Calculated properties

crystal & symmetry & method & remark & computed band gap [eV] & measured \\
\hline
triclinic NaSc3(H2PO3)6(HPO3)2 & No. 2 & hybrid DFT (HSE06) & - & 7.28 & - \\
tetragonal BaTa4O6 & No. 123 & r2SCANh & - & 0.00 & - \\
trigonal CaMn2P2 & No. 164 & hybrid DFT (HSE06) & - & 1.54 & - \\
monoclinic KBiO2 & No. 15 & hybrid DFT (HSE06) & - & 2.72 & - \\
orthorhombic Au2(SeO3)2(SeO4) & No. 36 & HSE06+D3 & - & 2.74 & - \\
hexagonal HfSn2 & No. 191 & r2SCAN+rVV10 & - & 0.00 & - \\
orthorhombic YPS & No. 62 & hybrid DFT (HSE06) & - & 0.90 & - \\
monoclinic GeSi2O6 & No. 15 & an optimally tuned hybrid with spin-orbit coupling & - & 8.87 & - \\
tetragonal MgHgCd2S4 & No. 121 & r2SCANh & - & 2.20 & - \\
orthorhombic Y4CuTe3 & No. 65 & hybrid DFT (HSE06) & - & 0.00 & - \\
MnTi2S6 & C2/m & r2SCAN+rVV10 & - & 0.19 & - \\
orthorhombic samarium(III) sulfide & No. 62 & HSE06+D3 & 4f levels left out & 1.36 & band gap 1.71 eV (orthorhombic) \\
tetragonal KTbTe4 & No. 125 & hybrid DFT (HSE06) & 4f levels left out & 0.70 & - \\
AgReO4 & I41/a & G0W0 with spin-orbit coupling & - & 3.77 & - \\
rhombohedral lithium antimonate & No. 161 & hybrid DFT (HSE06) & - & 3.78 & - \\
layered lithium niobite & - & DD-RSH-CAM with spin-orbit coupling & - & 2.52 & - \\